Simulation summary

A C atom (in CH3; bonded to 3 H, and to Al of the surface) of the adsorbed product of the step AlMe3 → AlMe2* + Me* on bare Al(111) slab (coverage 0.91 × 10¹⁴ cm⁻²) was studied in r2SCAN ΔSCF on r2SCAN+rVV10 geometries (remark: its lab check passed, but had no case like this; the product may have lower forms), where its C 1s binding energy (referenced to the Fermi level, calibrated to one measured line) equals 283.09 eV. A C atom (bonded to 2 H and 2 C) of intact adsorbed (3-aminopropyl)triethoxysilane on non-crystalline SiO$_{2}$ carrying 4.1 fluorine atoms per nm² of surface (coverage 0.69 × 10¹⁴ cm⁻²) was studied in HSE06 ΔSCF on r2SCAN+rVV10 geometries (remark: its lab check passed, but had no case like this; one small patch, and a learned potential made the glass; the surface is metastable, as it has a lower form), where its binding energy E$_{b}$ of the carbon 1s level with respect to the vacuum level of the surface without adsorbates (calibrated to one measured line) equals 290.76 eV. Within HSE06 ΔSCF on r2SCAN+rVV10 geometries, a C atom (in C4H10Ga; bonded to 2 H, C and Ga; C-C 1.53 Å, C-Ga 1.98 Å) of the adsorbed product of the step O-H* + GaEt3 → O-GaEt2* + C2H6 on hydroxylated bixbyite In2O3(111), with 3.4 bridging OH per nm² (coverage 0.56 per nm²) (remark: its lab check passed, but had no case like this; the product may have lower forms) is found to have a binding energy E$_{b}$ of the carbon 1s level with respect to the vacuum level of the surface without adsorbates (calibrated to one measured line) of 288.31 eV. A C atom (bonded to 3 H and Si; one of 3 alike) of intact adsorbed SiMe3(NMe2) on bare Pd(111) slab (coverage 0.95 × 10¹⁴ cm⁻²) was studied in r2SCAN ΔSCF on r2SCAN+rVV10 geometries (remark: its lab check passed, but had no case like this), where its C 1s binding energy (referenced to the Fermi level, calibrated to one measured line) equals 283.69 eV. A surface C atom (bonded to 3 H, and to N of the adsorbate; 2.3 Å above the adsorbate-free surface's top heavy atom) beside reacted N2O (turned into CH3N2O (with CH3 from the slab, on Si)) on silicon (111) surface with one CH$_{3}$ bonded to every outermost atom (coverage 0.87 × 10¹⁴ cm⁻²) was studied in PBEsol ΔSCF on r2SCAN+rVV10 geometries (remark: other products may be lower), where its binding energy E$_{b}$ of the carbon 1s level with respect to the vacuum level of the surface without adsorbates (calibrated to one measured line) equals 290.21 eV. A C atom (bonded to H and 2 C; one of 3 alike) of intact adsorbed MgCp2 on non-crystalline Al$_{2}$O$_{3}$ carrying 7.2 fluorine atoms per nm² of surface (coverage 0.90 × 10¹⁴ cm⁻²) was studied in PBEsol ΔSCF on r2SCAN+rVV10 geometries (remark: its lab check passed, but had no case like this; one small patch, and a learned potential made the glass; the surface is metastable, as it has a lower form; partly dissociated, with a bond stretched by over 18%; a bond of the surface opens), where its binding energy E$_{b}$ of the carbon 1s level with respect to the vacuum level of the surface without adsorbates (calibrated to one measured line) equals 290.75 eV. A C atom (in C6H18HfN3; bonded to 3 H and N; one of 6 alike) of the adsorbed product of the step C-H* + Hf(NMe2)4 → C-Hf(NMe2)3* + HNMe2 on diamond(111), with one H on each top C atom (coverage 1.14 per nm²) was studied in HSE06 ΔSCF on r2SCAN+rVV10 geometries (remark: its lab check passed, but had no case like this; the product may have lower forms), where its binding energy E$_{b}$ of the carbon 1s level with respect to the vacuum level of the surface without adsorbates (calibrated to one measured line) equals 290.33 eV and its carbon 1s core-electron binding energy shift (ΔCEBE) from the same level in the substrate equals 2.10 eV. A C atom (in C5H14NOSn; bonded to 3 H and C; one of 2 alike) of the adsorbed product of the step O-Sn(iPr)(NMe2)2* + H2O → O-Sn(iPr)(NMe2)(OH)* + HNMe2 (earlier: Sn(iPr)(NMe2)3 binds at O-H and loses NMe2 as HNMe2) on non-crystalline InGaZnO$_{4}$ carrying 6.9 OH per nm² of surface (coverage 0.86 × 10¹⁴ cm⁻²) was studied in PBEsol ΔSCF on r2SCAN+rVV10 geometries (remark: its lab check passed, but had no case like this; one small patch, and a learned potential made the glass; the surface is metastable, as it has a lower form; the product may have lower forms), where its binding energy E$_{b}$ of the carbon 1s level with respect to the vacuum level of the surface without adsorbates (calibrated to one measured line) equals 289.90 eV. A C atom (bonded to 3 H and N; C-N 1.43 Å) of intact adsorbed W(NtBu)2(NMe2)2 on bare C54-TiSi2(001) (coverage 0.64 per nm²) was studied in PBEsol ΔSCF on r2SCAN+rVV10 geometries (remark: its lab check passed, but had no case like this; the thin slab distorts; the surface is metastable, as it has a lower form; partly dissociated, with a bond stretched by over 18%; a bond of the surface opens), where its C 1s binding energy (referenced to the Fermi level, calibrated to one measured line) equals 285.53 eV. Within r2SCAN ΔSCF on r2SCAN+rVV10 geometries, a C atom (bonded to 3 H and Al; one of 2 alike) of intact adsorbed AlMe2Cl on clean (10$\bar{1}$0) surface of GaN (coverage 1.01 × 10¹⁴ cm⁻²) (remark: its lab check passed, but had no case like this; at best metastable, as a reacted form is lower) is found to have a binding energy E$_{b}$ of the carbon 1s level with respect to the vacuum level of the surface without adsorbates (calibrated to one measured line) of 287.82 eV. A C atom (in C2F3O2; bonded to 2 O and C) of the adsorbed product of the step OH* + CF3COOH → O2CCF3* + H2O on hydroxylated β-Ga2O3(010), with 5.8 terminal OH and 5.8 bridging OH per nm² (coverage 0.73 per nm²) was studied in HSE06 ΔSCF on r2SCAN+rVV10 geometries (remark: its lab check passed, but had no case like this; the product may have lower forms; less sure, as electrons probably drifted into a level that the hole pulls down), where its binding energy E$_{b}$ of the carbon 1s level with respect to the vacuum level of the surface without adsorbates (calibrated to one measured line) equals 294.56 eV. A C atom (in C3H8AlO2; bonded to 3 H and C; one of 2 alike) of the adsorbed product of the step O-AlMe(OiPr)* + H2O → O-Al(OH)(OiPr)* + CH4 (earlier: AlMe2(OiPr) monomer binds at O-H and loses Me as CH4) on non-crystalline Ta$_{2}$O$_{5}$ carrying 4.7 OH per nm² of surface (coverage 0.79 × 10¹⁴ cm⁻²) was studied in r2SCAN ΔSCF on r2SCAN+rVV10 geometries (remark: its lab check passed, but had no case like this; one small patch, and a learned potential made the glass; the surface is metastable, as it has a lower form; the product may have lower forms), where its binding energy E$_{b}$ of the carbon 1s level with respect to the vacuum level of the surface without adsorbates (calibrated to one measured line) equals 289.18 eV. Within r2SCAN ΔSCF on r2SCAN+rVV10 geometries, a C atom (bonded to 3 H and N; one of 6 alike) of intact adsorbed Al(NMe2)3 on non-crystalline HfO$_{2}$ carrying 6.7 OH per nm² of surface (coverage 0.84 × 10¹⁴ cm⁻²) (remark: its lab check passed, but had no case like this; one small patch, and a learned potential made the glass; at best metastable, as a reacted form is lower) is found to have a binding energy E$_{b}$ of the carbon 1s level with respect to the vacuum level of the surface without adsorbates (calibrated to one measured line) of 289.97 eV. A C atom (in C2H3O; bonded to 3 H and C) of reacted acetic acid (split into C2H3O (on Ti) and OH (on Ti)) on bare Ti(0001) slab (coverage 0.84 × 10¹⁴ cm⁻²) was studied in RPBE ΔSCF on r2SCAN+rVV10 geometries (remark: its lab check passed, but had no case like this; other products may be lower), where its C 1s binding energy (referenced to the Fermi level, calibrated to one measured line) equals 285.05 eV. Within r2SCAN ΔSCF on r2SCAN+rVV10 geometries, a C atom (in C2H6Al; bonded to 3 H and Al; one of 2 alike) of the adsorbed product of the step AlMe3 → AlMe2* + Me* on bare Co(0001) slab (coverage 1.19 × 10¹⁴ cm⁻²) (remark: its lab check passed, but had no case like this; the product may have lower forms) is found to have a C 1s binding energy (referenced to the Fermi level, calibrated to one measured line) of 283.01 eV. A C atom (in CH3; bonded to 3 H, and to Ge of the surface) of reacted InMe3 (split into C2H6In (on O) and CH3 (on Ge)) on germanium (100) surface (2×1) whose dimers each carry one hydrogen atom and one OH group, with all the groups on the same side of the row (coverage 0.78 × 10¹⁴ cm⁻²) was studied in PBEsol ΔSCF on r2SCAN+rVV10 geometries (remark: its lab check passed, but had no case like this; other products may be lower), where its binding energy E$_{b}$ of the carbon 1s level with respect to the vacuum level of the surface without adsorbates (calibrated to one measured line) equals 288.84 eV.